Computed values

## SrO2(100) surface in No. 63, 10.3 Å thick film
hybrid DFT (HSE06) results
calculated band gap: 3.96 eV

## InGa3Se4 in No. 8, freestanding sheet, 1L nanosheet
r²SCAN+D4 results
calculated band gap: 2.21 eV

## Rh3Ga(111) surface in No. 221, 6.6 Å thick film
DFT (r2SCAN) results
calculated band gap: 0.00 eV

## Cs2OsCl5Br(100) surface in No. 107, 3.6 Å thick film
HSE12s results
calculated band gap: 1.97 eV

## BaPdP, (11-20)-oriented film, ~8 Å thick, indexed on the ordered crystal's axes
hybrid DFT (HSE06) results
calculated band gap: 0.00 eV

## LaPdNiGe2 in P4/nmm, (100) surface, 8.4 Å film
hybrid DFT (HSE06) results
calculated band gap: 0.00 eV

## HfPdSi(010) surface in No. 11, 7.8 Å thick film
DFT (PBEsol) results
calculated band gap: 0.00 eV

## HgVO3 in P-1, sheet, 2 layers
HSE06+D3(BJ) results
calculated band gap: 3.11 eV

## TaRhNiCu(100) surface in No. 119, 3.8 Å thick film
HSE12s results
calculated band gap: 0.00 eV

## BaMgCu(100) surface in No. 129, 6.5 Å thick film
DFT (PBEsol) results
calculated band gap: 0.00 eV

## SrPd2Sb(001) surface in No. 62, 9.5 Å thick film
hybrid DFT (HSE06) results
calculated band gap: 0.00 eV

## Y2Rh2Au(101) surface in No. 127, 10.1 Å thick film
hybrid DFT (HSE06) results
calculated band gap: 0.00 eV